compound & system & method & remark & result \\
\hline
one HF molecule on free-standing monolayer h-BN with a ten-atom hole (two fused rings) whose 8 rim atoms each carry one H & the relaxed defect's two sides differ, and one is called the upper & HSE06-D3(BJ) on r²SCAN+rVV10 geometries & r2SCAN+rVV10 missed its lab check on the few such cases measured; partly strain, at r2SCAN+rVV10's lattice constant; only a gas that has settled in a well meets a barrier & energy at the translocation transition state relative to the isolated gas species and membrane -0.201 eV \\
one H$_{2}$O molecule on freestanding O-doped porous graphene (pore of one missing six-atom ring, 6 substitutional O atoms at the rim) & - & HSE06-D3(BJ) on r²SCAN+rVV10 geometries & r2SCAN+rVV10 missed its lab check on the few such cases measured; partly strain, at r2SCAN+rVV10's lattice constant; only a gas that has settled in a well meets a barrier & energy at the translocation transition state relative to the isolated gas species and membrane -0.005 eV \\
one He atom on free-standing graphene with a divacancy whose 4 rim atoms are replaced by N & - & HSE06-D3(BJ) on r²SCAN+rVV10 geometries & r2SCAN+rVV10 missed its lab check on the few such cases measured; partly strain, at r2SCAN+rVV10's lattice constant & energy at the translocation transition state relative to the isolated gas species and membrane 1.70 eV; activation barrier E$_{a}$ for the physisorbed species to penetrate the sheet 1.72 eV \\
one Xe atom on free-standing graphene with a six-atom hole (one ring) whose 6 rim atoms each carry one H & - & HSE06-D3(BJ) on r²SCAN+rVV10 geometries & r2SCAN+rVV10 missed its lab check on the few such cases measured; partly strain, at r2SCAN+rVV10's lattice constant & energy at the translocation transition state relative to the isolated gas species and membrane 4.23 eV; activation barrier E$_{a}$ for the physisorbed species to penetrate the sheet 4.46 eV \\